formula	symmetry	observed	theory	calculated energy gap [eV]
monoclinic Zr4Co2Cd2In3 intermetallic	P2/m	-	r²SCAN	0.00
beta-B2O3	Cmc21	B2O3 (phase not stated): band gap = 9.0 eV	GGA-PBE	8.35
infinite-layer SrCuO2	-	SrCuO2 (phase not stated): optical gap = 1.8 eV	r2SCANh	1.48
orthorhombic Fe2SbAs	Pmmn	-	r²SCAN	0.00
monoclinic potassium copper gold sulfide KCuAu2S2	C2/m	-	r²SCAN	1.38
monoclinic barium bismuth actinium oxide Ba2BiAcO6	C2/m	-	HSE	3.36
rhombohedral gadolinium gallium aluminum oxide Gd2GaAlO6	R-3	-	r2SCAN+rVV10	4.61
rhombohedral Cu3TaSeS3	R3m	-	HSE	2.82
cubic potassium tantalum selenide K3TaSe4	I-43m	-	HSE	2.82
cubic sodium chromate (Na2CrO4)	Fd-3m	-	r²SCAN	3.01
monoclinic FePS	P21/c	band gap = 0.25 eV (arsenopyrite type, ceramic, thermal gap, from data above 500 K, resistivity versus temperature)	HSE	2.09
cubic TiCo2Be intermetallic	Fm-3m	-	HSE	0.44